3-atom W cluster on Cl-covered Si(100)-(2×1), each dimer atom bearing one Cl, minimum-energy geometry found, adsorbate–surface reaction allowed
functional: rev-vdW-DF2
remark: the same calculation in r2SCAN+rVV10 missed its lab check; it reacts with the surface, and a lower structure may well be missing
excess energy per atom relative to the bulk metal: 1.94 eV
average binding energy per atom of the supported cluster, free-atom reference (positive = bound): 6.79 eV

adsorbed Pd cluster of size n = 3 on Rh(111), most stable structure located, not reacted with the substrate
functional: RPBE
remark: the same calculation in r2SCAN+rVV10 missed its lab check; this method wrongly makes the bulk metal magnetic
excess energy per atom relative to the bulk metal: 0.22 eV

a 4-atom Re cluster on a free monolayer of MoS2, with one top S in 16 missing, lowest form found, unreacted with the surface
functional: DFT-PBEsol
remark: the same calculation in r2SCAN+rVV10 missed its lab check; rests on an intact structure that is metastable against reacting with the surface
excess energy per atom relative to the bulk metal: 2.66 eV
average binding energy per atom of the supported cluster, free-atom reference (positive = bound): 6.13 eV

4-atom Cu cluster on the bare IrO2(110) surface, most stable structure located, not reacted with the substrate
functional: RPBE
remark: the same calculation in r2SCAN+rVV10 missed its lab check; the thin slab distorts
excess energy per atom relative to the bulk metal: 0.29 eV
average binding energy per atom of the supported cluster, free-atom reference (positive = bound): 2.75 eV
energy cost of dividing into two surface-bound clusters with 2 and 2 atoms: 0.18 eV

cluster of 6 Co atoms on the bare (010) surface of α-MoO3, most stable structure located, not reacted with the substrate
functional: DFT-PBEsol
remark: the same calculation in r2SCAN+rVV10 missed its lab check; may include a change of the surface itself; an atom lies within the surface
excess energy per atom relative to the bulk metal: 1.26 eV
average binding energy per atom of the supported cluster, free-atom reference (positive = bound): 4.56 eV
energy cost of dividing into two surface-bound clusters with 4 and 2 atoms: -0.65 eV
energy cost of dividing into two surface-bound clusters with 3 and 3 atoms: -0.45 eV

5-atom Al cluster on bare C54-TiSi2(001), most stable structure located, not reacted with the substrate
functional: r2SCAN+rVV10
remark: this method missed its lab check; the thin slab distorts; the surface is metastable, as it has a lower form
excess energy per atom relative to the bulk metal: -0.05 eV
average binding energy per atom of the supported cluster, free-atom reference (positive = bound): 3.79 eV
energy cost of dividing into two surface-bound clusters with 3 and 2 atoms: 0.26 eV

a 2-atom Nb cluster on α-cristobalite SiO2(101) with 2.4 OSiMe3 and 2.4 OH per nm², lowest form found, unreacted with the surface
functional: r2SCAN+rVV10
remark: this method missed its lab check; may include a change of the surface itself; an atom lies within the surface; rests on an intact structure that is metastable against reacting with the surface; the flat form isn't level
excess energy per atom relative to the bulk metal: 4.23 eV
average binding energy per atom of the supported cluster, free-atom reference (positive = bound): 2.53 eV

Ru_5/ML-MoTe2 (ML = monolayer), most stable structure located, not reacted with the substrate
functional: r2SCAN+rVV10
remark: this method missed its lab check; rests on an intact structure that is metastable against reacting with the surface
excess energy per atom relative to the bulk metal: 2.79 eV
average binding energy per atom of the supported cluster, free-atom reference (positive = bound): 3.88 eV
energy cost of dividing into two surface-bound clusters with 3 and 2 atoms: 3.36 eV

Co_2 on TiN(111) terminated by a complete O layer in the sites of the next N layer, with one-third of the O atoms carrying H, most stable structure located, not reacted with the substrate
functional: r2SCAN+rVV10
remark: this method missed its lab check; rests on an intact structure that is metastable against reacting with the surface; an idealized termination; the reference is hcp Co, though this method puts fcc lower
excess energy per atom relative to the bulk metal: 2.73 eV